Computed values

| crystal | symmetry | case | functional | result |
|---|---|---|---|---|
| Ba4Te3 | R-3m | - | r2SCAN+rVV10 | average volume per atom 48.5 A^3/atom |
| Na6(BO4)(BO3) | P-1 | - | HSE06 | average volume per atom 12.2 A^3/atom |
| TiTa2W3Re4 | R-3m | - | r2SCAN | shear modulus G 153 GPa; elastic modulus 392 GPa |
| V2PtC | P63/mmc | ISPIN = 1 | r2SCAN | computed energy band gap 0.00 eV |
| CsLiCa2Tc2O10 | P4/nmm | - | r2SCAN | density 3.58 g/cm^3; E_hull (compound itself excluded from the hull) 43 meV/atom; cohesive energy of the solid 5.10 eV atom⁻¹ |
| CdTe | Pbca | - | r2SCAN+rVV10 | hydrogenic donor binding energy 15.1 meV; orbit radius of a donor electron in the hydrogenic model 44.6 Å; static relative permittivity εr screening a point charge 10.7 |
| V3Te4 | C2/m | (001) surface, slab: large | r2SCAN | E_ads(H) from r2SCAN 0.10 eV |
| MnB4 | Pnnm | dilute Cu impurity | r2SCAN | solution energy of Cu 2.45 eV; solution energy of Cu at the solubility limit 2.45 eV; volume change per Cu solute atom 7.0 Å3; heat of solution at saturation minus that from the element 0.00 eV |